subsurface F interstitial at the Al-terminated NiAl(100) surface, adsorbate density 10.6 F nm⁻² (7/cell), lowest-energy position of the weakest-bound atom for depths from 2.15 to 4.3 Å, remaining adsorbates on the surface by r2SCAN+rVV10 on rescaled rev-vdW-DF2 geometries (remark: the same calculation in rev-vdW-DF2 missed its lab check on pure metals; reference state: metastable, as a structure with a displaced host atom lies lower) => energy relative to F on the surface 4.61 eV
anatase TiO2 in I41/amd, Cu on Ti's site, net spin 5 μB at charge +2 and 4 μB at charge +1 by hybrid DFT (HSE06) (remark: the same atoms are lower as another defect; such values missed their lab check) => effective phonon energy (charge +2, along the +2/+1 configuration coordinate) 34 meV, relaxation energy (charge +1, from the geometry of charge +2) 1.03 eV, Huang Rhys factor (charge +1, from the geometry of charge +2) 24, effective phonon energy (charge +1, along the +2/+1 configuration coordinate) 36 meV, emission width at 0 K (electron capture at charge +2) 0.50 eV
Mo2C in Pbcn, dissolved Zn, rich limits set by the pure elements or spontaneous vacancies, ignoring other compounds by DFT (r2SCAN) (remark: this method missed its lab check) => equilibrium activation energy of diffusion by Mo vacancies, from its most stable site (Mo-rich) 5.03 eV, equilibrium activation energy of diffusion by Mo vacancies, from its most stable site (C-rich) 4.77 eV
Ge(100)-p(2×2) (clean, buckled dimers), surface Ge atom (bonded to 3 Ge, and to Co of the adsorbate; 0.5 Å below the adsorbate-free surface's top heavy atom) beside intact adsorbed dicobalt hexacarbonyl tert-butylacetylene, adsorption density 0.78 nm⁻² by r2SCAN+rVV10 (remark: partly dissociated, with a bond stretched by over 18%) => shortest bond length Ge-Ge 2.45 Å, longest bond length Ge-Ge 2.47 Å, bond length Ge-Co (to the adsorbate) 2.47 Å
P63mc 4H-SiC with 2.78% Mg occupancy of the C sublattice (1.3×10²¹ cm⁻³), periodic array of neutral dopants, site beside 4 Si (quasi-cubic), at the undoped r2SCAN lattice, site symmetry 1, no spin-orbit coupling by TASK on r2SCAN geometries (remark: not checked against measurements; another form is close in energy, and other methods may prefer it) => shift on doping of the lowest level into which the valence band edge splits -0.150 eV, spectral weight of the lowest level into which the valence band edge splits 42 %, shift on doping of the second-lowest level into which the valence band edge splits -0.109 eV, spectral weight of the second-lowest level into which the valence band edge splits 43 %
formation of NH$_{3}$ and ZrF$_{3}$(OOH) from H$_{2}$O$_{2}$ and ZrF$_{3}$(NH$_{2}$) in aqueous solution, undissociated solutes at 1 mol L⁻¹ in pure water, no explicit solvent molecules by DLPNO-CCSD(T)/CBS//B3LYP-D4 plus ωB97M-V/SMD solvation (remark: checked against only a few measurements) => Gibbs energy of reaction at 25 °C -80.5 kJ/mol
non-crystalline InGaZnO$_{4}$ formed by cooling at 3 kelvin per picosecond, O atom (neighbours Ga at 1.95 Å (which has 4 O), Ga at 2.00 Å (4 O), In at 2.07 Å (4 O), Zn at 2.11 Å (5 O); 2.44 Å from the defect) at an O vacancy (charge +2; the missing O was bonded to 2 In, 1 Ga and 1 Zn; nearest metals Zn at 2.0 Å, In at 2.4 Å, Ga at 2.6 Å, In at 2.8 Å and Zn at 3.2 Å), 1 eV line broadening, absolute energy scale set by the measured peak of ZnO by r2SCAN with a full core hole (remark: such values missed their lab check; a learned potential made the glass) => onset of the O K-edge absorption (where the cross-section reaches 0.25 Mb) 531.98 eV, centroid of the O K-edge absorption (over 528 to 548 eV) 538.66 eV, peak energy of the O K-edge absorption (1st of 2 peaks) 535.3 eV, peak energy of the O K-edge absorption (2nd of 2 peaks) 543.6 eV
O vacancy near the interface of SiO$_{2}$ on both polar faces of 4H-SiC, 2.6 Å into the amorphous SiO2 from interface 2, the C face, (000-1), of 4H-SiC against SiO2, total charge 0, reaction: Si-Si + H2O → Si-OH + H-Si by r2SCAN+rVV10 (remark: one path at one site in one model; the reactants have a lower arrangement; not checked against measurements) => reaction energy (final less initial state) -1.96 eV
4H-SiC, complex of an oxygen-on-carbon substitution and a titanium-on-silicon substitution, 4H polytype, charge +1, spin 1/2, on the hexagonal site of C and the quasi-cubic site of Si, about Cs symmetry, nucleus: Si with 4 C at 1.86 to 1.91 Å, 3.24 Å from the atom with the most spin by r2SCAN on HSE06 geometries => net spin on the atom (in its Voronoi cell) 0.015 electrons
NiCl$_{2}$(10$\bar{1}$4), reaction Ni(CH3COO)* + Cl* + CH3COOH(g) → Ni(CH3COO)2* + HCl(g) at a top Ni atom (originally bonded to 5 Cl), surface unit cell of 1.44 nm² by RPBE//r2SCAN+rVV10 (remark: not checked against measurements) => reaction energy of the ligand's uptake 0.94 eV
indium zinc oxide (amorphous, 1 In per 5 Zn), Zn atom (with a share of the trapped electrons; neighbours O at 1.95 and 1.95 Å; nearest metal In at 2.60 Å; 4.07 Å from the defect) at interstitial H (charge -1; as a hydroxyl; nearest metals Zn at 2.5 Å, Zn at 2.5 Å, Zn at 2.6 Å, Zn at 2.7 Å and In at 2.9 Å) by DFT (r2SCAN) (remark: a learned potential made the glass; it may ionize in a larger cell; metals trap two of the electrons, and in HSE06 such forms are almost never as stable as charge +1; includes a lasting rearrangement of the glass) => gain of s electrons in the atom's sphere (relative to the same atom without the defect) 0.15
the reaction Al(CH3CH(CH2)CH3)F* → Al(CH3CH(CH2)CH3)* + F* on Al-terminated D023-ZrAl3(110) by rev-vdW-DF2 (remark: this method puts whole depositions too far uphill) => reaction energy (each species adsorbed separately) 0.22 eV
Al2O3 on As-terminated In0.5Ga0.5As(001), As dangling bond (backed by one Al, one Ga and one In) with added F (charge -1; spin moment 1 μB; 0.3 Å into the In0.5Ga0.5As from the interface; nearest its centre are Al at 1.5 Å, F at 1.6 Å and As at 1.6 Å) in a stack by PBEsol on HSE06 geometries (remark: atoms' shifts narrowly missed their lab check; one small model of the interface; the alloy is an ordered stand-in; the passivant doesn't stay bonded at the defect; the defect has rebonded away from its first site) => initial-state Al 2p binding-energy shift caused by the defect (one atom 3.3 Å from the defect's centre) -0.13 eV, initial-state In 3d binding-energy shift caused by the defect (one atom 3.4 Å from the defect's centre) -0.33 eV, initial-state O 1s binding-energy shift caused by the defect (one atom 4.0 Å from the defect's centre) -0.47 eV, initial-state O 1s binding-energy shift caused by the defect (one atom 4.1 Å from the defect's centre) -0.25 eV, initial-state Al 2p binding-energy shift caused by the defect (mean over 2 atoms 4.2 Å from the defect's centre) -0.45 eV, initial-state O 1s binding-energy shift caused by the defect (one atom 4.2 Å from the defect's centre) -0.26 eV
Co in Fm$\bar{3}$m, bromine interstitial, FM, ground-state site, Br with 6 Co nearest neighbours, surrounding Co displaced from ideal positions by RPBE => Bader charge of Br -0.50 e, Bader volume of Br 14.8 Å³, magnetic moment of Br 0.05 μB, change in total magnetic moment from the perfect crystal -2.6 μB
β-Ga2O3 in C2/m, Be on Ga's site next to C on O's site, charge +1, at a 4-fold site of Ga, 4-fold site of Ga and a 3-fold site of O, C1 symmetry, local vibrational mode: the 3rd highest of 3, shared by the defect's Be and C by RPBE at r2SCAN's lattice (remark: its lab check passed, but had no case like this) => harmonic wavenumber 1011 cm-1
amorphous In-Ga-Zn-O (In:Ga:Zn = 2:1:3), O atom (bonded to 3 In; 3.85 Å from the defect) at interstitial H (charge +1; as a hydroxyl; nearest metals In at 2.6 Å, Ga at 2.6 Å, In at 2.7 Å, In at 3.1 Å and In at 3.2 Å) by DFT (r2SCAN) (remark: not checked against measurements; a learned potential made the glass; includes a lasting rearrangement of the glass; without the cell's charged background, about 0.2 eV higher per unit of positive charge; with the core hole its sign may differ) => initial-state O 1s binding-energy shift (relative to its element's mean in the defect-free film) -0.27 eV, initial-state O 1s binding-energy shift (relative to the same atom without the defect) -0.03 eV
densified amorphous SiO$_{2}$ network, reaction Si-O + NH3 → Si-NH2 + H-O of one molecule with one Si-O bond, one scissile bond of 1.65 Å selected for a low-lying transition state, with 4 O around the target Si and 2 Si around the leaving O, whose other bond is at 123° to it by r2SCAN+rVV10 (remark: this method missed its lab check on reaction energies; the glass is a bond-switching model) => free energy of reaction (each gas at 1 bar, 25 °C) 0.31 eV, free energy of reaction (each gas at 1 bar, 400 °C) 0.92 eV, free energy of reaction (each gas at 1 bar, 900 °C) 1.68 eV
fluorinated monoclinic HfO2(-111), with 18.3 F per nm², intact adsorbed MoOCl4, coverage 0.76 per nm² by r2SCAN on r2SCAN+rVV10 geometries (remark: the surface is metastable, as it has a lower form) => shift of the vacuum level by the adsorbate (relative to the adsorbate-free surface) 0.25 eV
2H-AlN, cadmium-on-aluminum substitution, S = 1/2 center, net charge 0, symmetry ~C3v by DD-PBE0 on HSE06 geometries => net spin on all the Al atoms 0.00 electrons, net spin on all the Cd atoms 0.05 electrons, net spin on all the N atoms 0.95 electrons
gallium zinc oxide (amorphous, 2 Ga per 1 Zn), O atom (bonded to 3 Ga; 2.54 Å from the defect) at an O vacancy holding one H (charge +1; as H on metal; the missing O was bonded to 2 Ga and 1 Zn; nearest metals Ga at 1.9 Å, Zn at 2.0 Å, Ga at 2.5 Å, Ga at 2.5 Å and Zn at 3.5 Å) by DFT (r2SCAN) (remark: not checked against measurements; a learned potential made the glass; includes a lasting rearrangement of the glass; without the cell's charged background, about 0.2 eV higher per unit of positive charge; with the core hole its sign may differ) => initial-state O 1s binding-energy shift (relative to its element's mean in the defect-free film) 1.13 eV, initial-state O 1s binding-energy shift (relative to the same atom without the defect) 0.65 eV
solution-phase oxidation by HO$_{2}$⁻ of the Si–Ge linkage in SiF$_{3}$–GeH$_{3}$ (a cluster mimicking SiGe, with water as solvent), explicit solvation by 3 extra H2O, etchant conc. 1 M, nonconcerted oxidation, alternate mechanism to the lowest found by PBE0-D3(BJ)/SMD//B3LYP-D4 (remark: this method missed its lab check; rough, as a constrained structure stands in for a saddle; ωB97M-V's barriers for Ge and SiGe are far above those from measured etch rates) => Gibbs energy barrier at 25 °C (largest rise from the reactants or any minimum reached first) 49.3 kJ/mol
gaseous PdCl2(tmeda), name: dichloro(tetramethylethylenediamine)palladium by ωB97X-D3(BJ) => zero-point energy 6.331 eV
8-formula-unit SrTiO$_{3}$ perovskite supercell with 2 Ba substituted for Sr and 2 Zr for Ti, single quasi-random supercell, zero stress by DFT (LDA) (remark: not checked against measurements) => energy relative to 0.75 perovskite SrTiO3 + 0.25 perovskite BaZrO3 119.1 meV per formula unit
ClF$_{3}$/hydroxylated bixbyite Y$_{2}$O$_{3}$(111), bridging OH density 3.1 nm⁻², coverage 0.52 per nm², reacted: split into F2Cl (on O and Y) and F (on Y), 1 Cl-F bond opened by rev-vdW-DF2//r2SCAN+rVV10 (remark: not checked against measurements; other products may be lower) => reactive adsorption energy from the gas (negative if exothermic) -4.35 eV
InAl$_{3}$As$_{4}$ in P$\bar{4}$3m, niobium-on-indium substitution, atomically ordered alloy by hybrid DFT (HSE06) (remark: less sure for a partly filled d or f shell; a charge may not be stable) => transition level above valence band (+2/+1) 0.09 eV, transition level below conduction band (+2/+1) 2.06 eV, transition level above valence band (0/-1) 2.09 eV, transition level below conduction band (0/-1) 0.06 eV
monoclinic ZrO$_{2}$ in P2$_{1}$/c, complex of a titanium-on-zirconium substitution and an yttrium-on-zirconium substitution, charge 0, spin 1/2, about C1 symmetry, nucleus: Y with 7 O at 2.16 to 2.47 Å, part of the defect, 4.61 Å from the atom with the most spin by hybrid DFT (HSE06) (remark: a lower, rearranged state exists; the isotropic part lacks core polarization) => isotropic ⁸⁹Y hyperfine coupling a -4.66 MHz, axial ⁸⁹Y hyperfine coupling b (A∥ = a + 2b) -1.08 MHz
reactant complex of the gas-phase ligand exchange MoH2(EtCp)2 + AlH3 → MoH3(EtCp) + AlH2(EtCp), in the singlet electronic state by PBE0-D3(BJ)//ωB97X-D3(BJ) (remark: not checked against measurements) => enthalpy at 298 K relative to the separated reactants -111.1 kJ/mol
Rh in Fm$\bar{3}$m, step edge parallel to [1$\bar{1}$2] between (110) terraces, vicinal model: unreconstructed (7 5 $\bar{1}$), single-height steps, terrace width = 6.5 Å by LDA on rescaled PBEsol geometries (remark: the same calculation in r2SCAN+rVV10 missed its lab check) => step formation energy per period 304 meV, step formation energy per length 66.1 meV/Å
one adsorbed zirconium atom at a step with a triangular microfacet (B type) on the (111) surface of palladium by transition-state theory on RPBE with PBEsol's prefactor (remark: the same calculation in r2SCAN+rVV10 missed its lab check on barriers; the search for paths was incomplete; the adatom is metastable, as it's lower once it enters or rearranges the surface; a saddle lies slightly off the traced path; the slab's magnetism may be an artefact; the prefactor is assumed, and may be tenfold off; only a scale, as the barrier is under 3 kT) => rate per path of descending the step by exchange (25 °C) 2.4e+11 s⁻¹, rate per path of descending the step by exchange (100 °C) 4e+11 s⁻¹, rate per path of descending the step by exchange (250 °C) 7e+11 s⁻¹, rate per path of descending the step by exchange (400 °C) 9.7e+11 s⁻¹
amorphous In-Ga-Zn-O (In:Ga:Zn = 2:3:1), Ga atom (neighbours O at 1.82, 1.82, 1.90 and 1.92 Å; nearest metal Ga at 2.65 Å; 3.52 Å from the defect) at an O vacancy (charge +2; the missing O was bonded to 2 Ga and 1 Zn; nearest metals Ga at 2.0 Å, Zn at 2.1 Å, Zn at 2.7 Å, Ga at 3.2 Å and Ga at 3.2 Å) by LAK ΔSCF on r2SCAN geometries (remark: not checked against measurements; a learned potential made the glass; includes a lasting rearrangement of the glass; without the cell's charged background, about 0.2 eV higher per unit of positive charge) => core-level Ga 2p binding-energy shift (relative to its element's mean in the defect-free film) 0.76 eV
cristobalite-like GeSe2 in I-42d, O on Se's site by hybrid DFT (HSE06) (remark: a charge may not be stable; the carriers may be the host's own; the host's gap may be too narrow) => transition level below conduction band (0/-2) 0.18 eV
polar orthorhombic (Pca21) HfO2 with Mg on 6.25% of the cation sites and W on 6.25% of the cation sites, stress-free, one quasi-random Hf28Mg2W2O64 cell, uniform polarization reversal with oxygen crossing the cation planes, through Pbcm by DFT (PBEsol) (remark: not checked against measurements) => switching barrier 151.7 meV per formula unit, energy of the reversed state relative to the start, with the dopants left in place 2.0 meV per formula unit, spontaneous polarization (half the charge switched along c) 69.2 μC/cm²